Simulation summary

## monoclinic BaCa6Pd3O12 in C2
r2SCAN with the gap of HSE06, with independent particles results
film k at 193 nm: 1.20
optical constant n of the film at a wavelength of 193 nm: 2.18

## Sb3AsO6 in R-3m
r2SCAN+rVV10 with the gap of HSE06, with independent particles results
film k at 193 nm: 1.43
optical constant n of the film at a wavelength of 193 nm: 2.47

## tetragonal Nb3Ge in P42/n
r2SCAN, with independent particles results
film k at 193 nm: 2.43
optical constant n of the film at a wavelength of 193 nm: 1.67
layer thickness d (OD = 3, λ = 193 nm): 44 nm

## FePdSi in P-62m
r2SCAN, with independent particles results
film k at 193 nm: 1.80
optical constant n of the film at a wavelength of 193 nm: 1.84

## 1:2 ordered perovskite Ba3MgNb2O9
r2SCAN with the gap of HSE06, with independent particles results
film k at 193 nm: 1.32
optical constant n of the film at a wavelength of 193 nm: 2.43

## nitratine (NaNO3) in R-3c
r2SCAN with the gap of HSE06, with independent particles results
film k at 193 nm: 0.19
optical constant n of the film at a wavelength of 193 nm: 2.21

## monoclinic GaAlS3 in Cc
r2SCAN with the gap of HSE06, with independent particles results
film k at 193 nm: 1.40
optical constant n of the film at a wavelength of 193 nm: 2.94

## tetragonal Lu2Ir5InB2 in P4/mbm
r2SCAN, with independent particles results
film k at 193 nm: 2.11
optical constant n of the film at a wavelength of 193 nm: 2.38
layer thickness d (OD = 3, λ = 193 nm): 49 nm

## monoclinic ordered NiTa0.25Nb0.75SbO6 in P2
r2SCAN+U with the gap of HSE06, with independent particles results
film k at 193 nm: 1.12
optical constant n of the film at a wavelength of 193 nm: 2.24

## tetragonal Si7Se12S2 in I-4
r2SCAN with the gap of HSE06, with independent particles results
film k at 193 nm: 1.19
optical constant n of the film at a wavelength of 193 nm: 2.25

## Cs2CaH4 in I4/mmm
r2SCAN with the gap of HSE06, with independent particles results
film k at 193 nm: 0.78
optical constant n of the film at a wavelength of 193 nm: 1.75

## monoclinic VO2 in P21/c
r2SCAN+U with the gap of HSE06, with independent particles results
film k at 193 nm: 1.50
optical constant n of the film at a wavelength of 193 nm: 1.91